Computed values

## strontium titanium oxide Sr2Ti2O5 (space group P4_2/mmc), species: H2O
DFT-r2SCAN results
energy given off on taking up H2O: 4.00 eV per molecule
mass that the first step takes up as H2O: 2.3 %